According to DFT (r2SCAN), the (001) surface plane of intermetallic Hf2MnZn [P4/mmm] (Zn-terminated, with Hf beneath) has a work function φ of 4.21 eV.
At the r²SCAN+rVV10 level, the (101) surface plane of barium strontium tin oxide (Ba2SrSnO) [Imma] (terminated by half a layer of Sr, with Ba2Sn2 beneath) shows a work function φ of 2.49 eV.